Calculated properties

AuZn2Al6 in P-62m
functional: DFT-HSE06
ΔHf: -0.06 eV per atom

ordered Ba0.5Sr0.5Cu2 in P6/mmm, No. 191
functional: SCAN
remark: doubtful: it includes the strain energy of another functional's geometry
ΔHf: -0.03 eV per atom

Li2HfBr2I4 in C2/m
functional: PET-OMat-S (machine-learned potential)
ΔHf: -1.29 eV per atom

TaCs3S2Po2 in Fmm2, No. 42
functional: DFT-r2SCAN
ΔHf: -1.17 eV per atom

V2CP MAX phase in P63/mmc
functional: DFT-PBEsol
ΔHf: -0.81 eV per atom

HfFr2F6 in P-3m1, No. 164
functional: DFT-PBEsol
ΔHf: -3.40 eV per atom

LaBiO2S in I4mm
functional: MACE-MPA-0+D3(BJ) (machine-learned potential)
ΔHf: -2.26 eV per atom

GeAs4STe6 in P-3m1, No. 164
functional: PET-OMat-S (machine-learned potential)
remark: doubtful: it includes the strain energy of another functional's geometry
ΔHf: -0.02 eV per atom